formula, symmetry, system, theory, remark, result
CeAl2Ge2, P-3m1, -, PBEsol, -, calculated bandgap 0.00 eV
Sr2Zn3InAl4, P-4m2, "neutral Al vacancy (site 2 of 3), 30-atom cell", HISS, -, density of states N(E) averaged over approximately EF ± 0.4 eV 0.303 states/eV per atom
ScHfZn2(110) surface, P4/mmm, 4.6 Å film, optB88-vdW, doubtful: it includes the strain energy of another functional's geometry, surface energy σ 1.83 J m⁻²
BaBiS2F(100) surface, P4/nmm, 6.3 Å film, PBEsol, -, surface energy σ 0.64 J m⁻²
TbRu2P2(100) surface, I4/mmm, 6.0 Å film, HISS, -, magnetic moment per atom 1.35 μB/atom
YCu2Si2, Fmmm, -, HSE06, -, density of states N(E) averaged over approximately EF ± 0.4 eV 0.180 states/eV per atom; Hill-averaged shear modulus GH 81.27 GPa; isotropic Young's modulus in the Voigt–Reuss–Hill (VRH) scheme 198.2 GPa; Poisson's ratio (Voigt–Reuss–Hill average) 0.220; polycrystalline longitudinal elastic wave velocity vl 6.276 km s⁻¹; isotropic aggregate VS 3.762 km s⁻¹
BiTeSe4, P2/m, "two-dimensional structure, 4 layers", r2SCAN+D3(BJ), -, density of states N(E) averaged over approximately EF ± 0.2 eV 0.521 states/eV per atom
Sc4IrNi2Cu, R-3m, "Fe substituting for Ni, 12.5% Fe", TASK, -, density of states N(E) averaged over approximately EF ± 0.4 eV 0.514 states/eV per atom
NbWAlC, P-3m1, "neutral Al antisite on the Nb site, 32-atom cell, from the pure elements", LDA, doubtful: it includes the strain energy of another functional's geometry, ΔEf 1.71 eV
Cd4ZnS3Se2, Cm, "neutral Se vacancy (next to 4 Cd), 30-atom cell", HSE06, -, calculated largest gap near EF 2.261 eV; calculated ε(lowest unoccupied) − ε(highest occupied) 2.261 eV
Ag2SiS3, Cmc21, -, LAK, -, effective mass of electrons 0.27 mₑ
Ag2HgGeTe4, I-4, "substitutional Co impurity at the Ag site (site 1 of 2), 1 in 8", r2SCAN+rVV10, "doubtful: the run may have ended in a false, metastable or unconverged electronic or spin state", substitution energy 0.59 eV
Hf3Co4Ge2Si2, C2/m, "substitutional Sc impurity at the Hf site (6-fold site), 1 in 9", r2SCAN, -, substitution energy -0.29 eV
Mn6Co5Ga(010) surface, Cmmm, 6.0 Å film, r2SCAN, -, work function 4.30 eV
Ti3Sn, Pm-3m, "substitutional Cr impurity at the Sn site, 1 in 8", PET-OMat-S (machine-learned potential), -, substitution energy 1.69 eV
Rb2MgCl2Br2, I4/mmm, "(100) surface, 5.0 Å film", r2SCAN, -, surface energy σ 0.20 J m⁻²